Simulation summary

| formula | symmetry | case | method | remark | WF [eV] |
|---|---|---|---|---|---|
| AlTi2 | P-62m | (10-10)-oriented surface, 4.3-Å-thick slab | LDA | - | 3.54 |
| Al2CuRu3 | P-3m1 | (11-20)-oriented surface, 4.2-Å-thick slab | PBEsol | - | 4.63 |
| CuSr2 | - | (110)-cut slab, slab thickness of about 8 Å | r²SCAN | - | 2.57 |
| MnCoO4 | Imma | (110) surface, 4.0 Å film | PBEsol | - | 5.89 |
| Ru2LaSb2 | - | (101)-cut slab, around 8 Å in thickness, indices relative to the ordered structure's axes, outermost Sb exchanged for Bi | MS0 | - | 4.29 |
| PtTa | Pmma | (0 0 1)-oriented surface, 5.0-Å-thick slab | rev-vdW-DF2 | - | 4.49 |
| Ga2Ni4La2Ca | C2/m | (0 1 0)-oriented surface, 4.1-Å-thick slab | BEEF-vdW | - | 3.07 |
| NiPtRu2 | R3m | (11-20)-oriented surface, 5.3-Å-thick slab | r²SCAN | - | 4.77 |
| Hf4SiP | P4/mcc | (101) surface, 4.0 Å film | r2SCAN+SOC | - | 3.52 |
| Ti6BP2 | P-62m | (10-10)-oriented surface, 11.3-Å-thick slab | PBEsol | - | 3.88 |
| Zn2IrTi | P21/m | (0 1 0)-oriented surface, 8.5-Å-thick slab | LDA | - | 4.81 |
| CTa2 | - | (11-20)-cut slab, approx. thickness 8 Å, Sc instead of the outermost Ta | LDA | - | 3.07 |
| Au2RhNb2 | Immm | (1 1 0)-oriented surface, 9.3-Å-thick slab | HISS+SOC | - | 4.94 |
| TaVCSe2 | P3m1 | two-dimensional structure, 1 layer thick | r2SCAN+D3(BJ) | doubtful | 4.90 |
| Zn3Au3Ca | - | (0001)-cut slab, around 10 Å in thickness, indices relative to the ordered structure's axes, outermost Ca exchanged for Sr | PBEsol | - | 2.98 |
| Zn2AgHf2 | P4/mbm | (1 0 0)-oriented surface, 10.0-Å-thick slab | r²SCAN | - | 3.71 |
| Cu5Rh2 | C2/c | (1 0 0)-oriented surface, 11.4-Å-thick slab | r²SCAN | - | 4.51 |
| Sn5AuP4 | I4/mmm | (0 0 1)-oriented surface, 13.8-Å-thick slab | HSE06 | - | 4.08 |
| AgPdZrMg | F-43m | (1 1 0)-oriented surface, 9.3-Å-thick slab | LDA | - | 4.12 |
| NiZrSi | Imm2 | (1 0 0)-oriented surface, 7.8-Å-thick slab | r²SCAN | - | 4.28 |
| SrIrCoSi2 | I-4m2 | (100) surface, 8.0 Å film | r²SCAN | - | 3.94 |
| GaIrRuV | F-43m | (1 1 0)-oriented surface, 8.5-Å-thick slab | r²SCAN | - | 4.72 |
| RhLa3Se2 | - | (001)-cut slab, around 9 Å in thickness, indices relative to the ordered structure's axes, outermost Se exchanged for S | HSE06 | - | 2.28 |
| Cu5Ag | P4/mmm | (1 1 0)-oriented surface, 7.5-Å-thick slab | LDA | - | 4.62 |
| TaYN2 | P63/mmc | (11-20)-oriented surface, 6.3-Å-thick slab | r²SCAN | - | 3.17 |
| PdTa | P4/nmm | (1 0 0)-oriented surface, 8.2-Å-thick slab | rVV10 | - | 4.37 |
| Ni7Nb6 | - | (10-11)-cut slab, approx. thickness 8 Å, Ta instead of the outermost Nb | PBEsol | - | 4.34 |
| MgScRhPd | - | (110) film, about 11 Å thick, with Cd for the outermost Mg | PBEsol | - | 4.16 |
| LuHCl | R-3m | sheet, 3 layers | HSE06+D3(BJ) | doubtful | 2.84 |
| Ca4AuSnN2 | Amm2 | (110) surface, 4.3 Å film | r²SCAN | - | 3.19 |
| Au8Ag | - | (110) film, about 12 Å thick ({100} on the underlying cubic axes) | HSEsol | - | 5.05 |
| Mg4NiO5 | C2/m | (100) surface, 12.8 Å film | r²SCAN | - | 4.21 |